Computed values

At the r2SCAN meta-GGA level, Ga7NAs6 (R3, #146) shows an orientationally averaged effective hole mass (harmonic average) of 0.127 m_e.

According to DFT (PBEsol), Ni2AuSn (Fm-3m, #225) has a volume per atom of 14.2 Å3/atom.

At the PET-OMAD-S (machine-learned potential) level, MgCd4Te5 (I-4m2, #119) shows an E_form of -0.47 eV/atom.

At the r2SCAN meta-GGA level, Cd4TeO3 (P-43m, #215) shows a calculated energy gap of 0.00 eV.

At the DFT (PBEsol) level, Mg2Rh2P (P4/mbm, #127) shows a volume per atom of 15.6 Å3/atom.

According to WC, VMnIrNi (Pmmm) (-2% uniaxial strain along [100]) (remark: doubtful) has a calculated energy gap of 0.00 eV.

According to r2SCAN-L, Zr2Si2TeSe (P4mm, #99) has a volume per atom of 21.0 Å3/atom.

At the HSE12s level, V5Si (Cmmm, #65) shows a mean density of states in a window of roughly ±0.2 eV centred on EF of 0.548 states/eV per atom.